{"formula": "Fe6Si2P(11-21) surface", "sg": "P-62m", "case": "slab: large", "xc": "r²SCAN", "ΔE_F* (r2SCAN) [eV]": -1.23}
{"formula": "FePd", "sg": "P4/nmm", "case": "(001) surface, slab: large", "xc": "r²SCAN", "ΔE_F* (r2SCAN) [eV]": 0.01}
{"formula": "FeAl", "sg": "P4/mmm", "case": "(101) surface, slab: large", "xc": "r²SCAN", "ΔE_F* (r2SCAN) [eV]": -1.12}
{"formula": "Zr12Au4C9Bi6(0001) surface", "sg": "P-31m", "xc": "r²SCAN", "ΔE_F* (r2SCAN) [eV]": 0.81}
{"formula": "Zr12Ta5C16O2(0001) surface", "sg": "P-3m1", "case": "slab: large", "xc": "r²SCAN", "ΔE_F* (r2SCAN) [eV]": 0.82}
{"formula": "Ta2Pd2C(0001) surface", "sg": "P-3m1", "case": "slab: large", "xc": "r²SCAN", "ΔE_F* (r2SCAN) [eV]": -0.17}
{"formula": "Mo2Pt(001) surface", "sg": "P21/m", "case": "slab: large", "xc": "r²SCAN", "ΔE_F* (r2SCAN) [eV]": -0.65}
{"formula": "AgCuO2(20-1) surface", "sg": "C2/m", "case": "slab: large", "xc": "r²SCAN", "ΔE_F* (r2SCAN) [eV]": 0.88}
{"formula": "AgCu6O8", "sg": "Pmn21", "case": "(010) surface", "xc": "r²SCAN", "ΔE_F* (r2SCAN) [eV]": 0.65}
{"formula": "Ti3Pd2AuBN2(0001) surface", "sg": "P-3m1", "xc": "r²SCAN", "ΔE_F* (r2SCAN) [eV]": 0.88}
{"formula": "Ti3Pt2B4(0001) surface", "sg": "P-3m1", "case": "slab: large", "xc": "r²SCAN", "ΔE_F* (r2SCAN) [eV]": 0.39}
{"formula": "Ti3Ge3Sb2As(001) surface", "sg": "P4/nmm", "case": "slab: large", "xc": "r²SCAN", "ΔE_F* (r2SCAN) [eV]": -0.79}
{"formula": "Co21PdAl17Te2(001) surface", "sg": "I4mm", "xc": "r²SCAN", "ΔE_F* (r2SCAN) [eV]": 0.68}
{"formula": "YCu2Al5(103) surface", "sg": "Immm", "xc": "r²SCAN", "ΔE_F* (r2SCAN) [eV]": -1.81}
{"formula": "Pt2AuAl", "sg": "P4/nmm", "case": "(001) surface", "xc": "r²SCAN", "ΔE_F* (r2SCAN) [eV]": 0.80}
{"formula": "Sc3Mn4Fe14In4Sn14", "sg": "Cmmm", "case": "(001) surface, slab: large", "xc": "r²SCAN", "ΔE_F* (r2SCAN) [eV]": -0.80}
{"formula": "Co2Ir3", "sg": "P63/mmc", "case": "(10-10) surface, slab: large", "xc": "r²SCAN", "ΔE_F* (r2SCAN) [eV]": -0.31}
{"formula": "Ti2BC(010) surface", "sg": "Cmcm", "case": "slab: large", "xc": "r²SCAN", "ΔE_F* (r2SCAN) [eV]": -2.51}
{"formula": "Ni2SbTe2(0001) surface", "sg": "P63/mmc", "case": "slab: large", "xc": "r²SCAN", "ΔE_F* (r2SCAN) [eV]": 0.96}
{"formula": "Ti11Ta9Ge6C16As2(0001) surface", "sg": "R-3m", "case": "slab: large", "xc": "r²SCAN", "ΔE_F* (r2SCAN) [eV]": -0.56}
{"formula": "MoRh2Pt6(0001) surface", "sg": "P-31m", "case": "slab: large", "xc": "r²SCAN", "ΔE_F* (r2SCAN) [eV]": 0.73}
{"formula": "NiZr8As4Te8", "sg": "R-3m", "case": "(0001) surface, slab: large", "xc": "r²SCAN", "ΔE_F* (r2SCAN) [eV]": 0.20}
{"formula": "Ni2CoO6", "sg": "Pnnm", "case": "(103) surface, slab: large", "xc": "r²SCAN", "ΔE_F* (r2SCAN) [eV]": 1.12}
{"formula": "Hf3Ti4Nb9Ge8C12", "sg": "R3m", "case": "(0001) surface, slab: large", "xc": "r²SCAN", "ΔE_F* (r2SCAN) [eV]": -0.70}
{"formula": "Zr11C10O2(0001) surface", "sg": "P-3m1", "case": "slab: large", "xc": "r²SCAN", "ΔE_F* (r2SCAN) [eV]": 0.57}
{"formula": "Ni5Pt3(0001) surface", "sg": "R-3m", "case": "slab: large", "xc": "r²SCAN", "ΔE_F* (r2SCAN) [eV]": 0.54}
{"formula": "Ni3Cu(111) surface", "sg": "Pm-3m", "xc": "r²SCAN", "ΔE_F* (r2SCAN) [eV]": -0.50}
{"formula": "Ta4BeSi3As4(100) surface", "sg": "P-42m", "case": "slab: large", "xc": "r²SCAN", "ΔE_F* (r2SCAN) [eV]": -1.91}
{"formula": "Ni24Ir5(100) surface", "sg": "I-43m", "xc": "r²SCAN", "ΔE_F* (r2SCAN) [eV]": -0.98}
{"formula": "Ru3Zn(001) surface", "sg": "P21/m", "case": "slab: large", "xc": "r²SCAN", "ΔE_F* (r2SCAN) [eV]": -0.50}
{"formula": "Co5Au2Al6(110) surface", "sg": "I4/mmm", "case": "slab: large", "xc": "r²SCAN", "ΔE_F* (r2SCAN) [eV]": -1.04}
{"formula": "ScZr4N5", "sg": "I4/m", "xc": "r²SCAN", "ΔE_F* (r2SCAN) [eV]": -2.51}